r2SCAN predicts that orthorhombic Zr3GaP (zirconium gallium phosphide) in Cmcm, no. 63 has a worst-axis ρ0λ of 46.8 ×10⁻¹⁶ Ω m².
r2SCAN predicts that orthorhombic Zr3Al5 intermetallic in Pmmm, no. 47 has a worst-axis ρ0λ of 18.7 ×10⁻¹⁶ Ω m².
r2SCAN+rVV10 predicts that SrLaSe2 in P4/mmm has a worst-axis ρ0λ of 23.9 ×10⁻¹⁶ Ω m².
r2SCAN gives hexagonal Th5Pb4 intermetallic in P63/mcm, no. 193 a worst-axis ρ0λ of 45.7 ×10⁻¹⁶ Ω m².
r2SCAN+rVV10 predicts that monoclinic Hf2TaSe6 (hafnium tantalum selenide) in C2/m, no. 12 has a worst-axis ρ0λ of 226 ×10⁻¹⁶ Ω m².
r2SCAN gives tetragonal Ba2Mg3In5 intermetallic in P-4m2, no. 115 a worst-axis ρ0λ of 32.6 ×10⁻¹⁶ Ω m².
r2SCAN predicts that CsHg in P-1 has a worst-axis ρ0λ of 55.0 ×10⁻¹⁶ Ω m².
r2SCAN predicts that orthorhombic Sc6RhZn2 intermetallic in Immm, no. 71 has a worst-axis ρ0λ of 44.6 ×10⁻¹⁶ Ω m².
r2SCAN gives monoclinic Sr2ZrTaO6 (strontium zirconium tantalum oxide) in C2/m, no. 12 a worst-axis ρ0λ of 22.5 ×10⁻¹⁶ Ω m².
r2SCAN+rVV10 gives CuMnSb2Se5 in Cmc21 a worst-axis ρ0λ of 217 ×10⁻¹⁶ Ω m² and a transport spin polarisation of 96 %.
r2SCAN gives tetragonal SrAgAuSn2 intermetallic in I-4m2, no. 119 a worst-axis ρ0λ of 18.7 ×10⁻¹⁶ Ω m².
r2SCAN predicts that BaScGa2 in P4/mmm has a worst-axis ρ0λ of 27.4 ×10⁻¹⁶ Ω m².